- CH3C(C)C(C)CH3 adsorbed on Ru/Si-terminated CsCl-type RuSi(110) precovered with 14.4 Si per nm², 0.97 nm² cell: rev-vdW-DF2 (remark: the surface itself rearranges; the layer rearranges into a higher form than its reference, and a lower one may exist) shortest C-Si distance (adsorbate C, surface Si) 1.89 Å, max. C-C bond length (adsorbate) 1.52 Å
- CHCHN* on NiSi(010) (Ni/Si termination, cell with b < a < c): rev-vdW-DF2 shortest C-Si distance (adsorbate C, surface Si) 1.89 Å, shortest C-Ni distance (adsorbate C, surface Ni) 2.16 Å, shortest N-Si distance (adsorbate N, surface Si) 1.80 Å, intra-adsorbate C–H bond length 1.10 Å, internal C-C bond length of the adsorbate 1.41 Å, intra-adsorbate C–N bond length 1.38 Å